| crystal | system | functional | remark | energy of the overall reaction per atom removed [eV] |
|---|---|---|---|---|
| (01-12) surface of α-AlF3 at its hexacoordinate site | reaction Al* + 3 F* + PEt3(g) → Al vacancy + AlF3(PEt3)(g) at a top Al atom (originally bonded to 6 F), in-plane supercell area: 1.92 nm2 | r²SCAN+rVV10 | not checked against measurements | 3.97 |
| (111) CaF2 | reaction Ca* + 2 F* + PMe3(g) → Ca vacancy + CaF2(PMe3)(g) at a top Ca atom (originally bonded to 7 F), in-plane supercell area: 1.52 nm2 | ωB97M-V//r²SCAN+rVV10 | not checked against measurements | 5.81 |
| amorphous HfOF2 | reaction Hf* + 4 F* + 3 SiH4(g) → Hf vacancy + HfH3F(g) + 3 SiH3F(g) at a top Hf atom (originally bonded to 6 F), 1.39 nm² cell | rev-vdW-DF2//r²SCAN+rVV10 | r2SCAN+rVV10 missed its lab check on which materials etch; one site of one small amorphous model | 5.78 |
| ZrF4 in amorphous form | reaction Zr* + 4 F* + 4 Sn(acac)2(g) → Zr vacancy + Zr(acac)4(g) + 4 SnF(acac)(g) at a top Zr atom (originally bonded to 6 F), in-plane supercell area: 1.39 nm2 | HSE06-D3(BJ)//r²SCAN+rVV10 | r2SCAN+rVV10 missed its lab check on which materials etch; one site of one small amorphous model | 1.99 |